Compound, Space group, Theory, m_n* parallel to the (001) plane [mₑ], Electron mass parallel to the c-axis [mₑ]
hexagonal AlRhO3, "P63/mmc, no. 194", r2SCAN meta-GGA, 1.5, 1.5